LDA gives SrPbCu<sub>4</sub>O<sub>6</sub> (space group No. 12) a volume of 13 Å³ per atom.